compound; case; method; remark; solution energy (taking up bixbyite Y2O3 and giving off monoclinic ZrO2) [eV per Y]
substrate-free ZrO₂ film with a thickness of 6 cation layers, cut parallel to the (001) plane of the polar Pca21 crystal; polar axis ∥ c, 1×2 cell (53 Å²), per cell: 2 OH⁻ added on the (+) face, as many H⁺ on the (−) face, 2 mid-film Zr replaced by Y, 1 O vacancy; LDA on r2SCAN+rVV10 geometries; "not checked against measurements; the doped film is only metastable; includes a rearrangement of a face"; -0.131